Calculated properties

H⁻ production by DEA to gas-phase HCNH with HNC as the neutral fragment, parent molecule: iminomethyl radical / PBE0-D3(BJ)//ωB97X-D3(BJ) (remark: not checked against measurements) / thermodynamic energy threshold E$_{thr}$ at 0 K 0.97 eV
gas-phase dissociative ionization e⁻ + MoCl4(OiPr) → MoCl3(OiPr)⁺ + Cl + 2 e⁻ / r2SCAN-D4//ωB97X-D3(BJ) (remark: not checked against measurements) / thermodynamic energy threshold E$_{thr}$ at 0 K 10.26 eV
gas-phase dissociative electron attachment e⁻ + PHMe2 → PMe2⁻ + H / r2SCAN-D4//ωB97X-D3(BJ) (remark: not checked against measurements) / thermodynamic energy threshold E$_{thr}$ at 0 K 2.76 eV
gas-phase DEA channel MnO(OH)$_2$ + e⁻ → MnO(OH)⁻ + OH / ωB97M-V//ωB97X-D3(BJ) (remark: not checked against measurements; the double hybrid and the other functionals disagree) / thermodynamic energy threshold E$_{thr}$ at 0 K 1.17 eV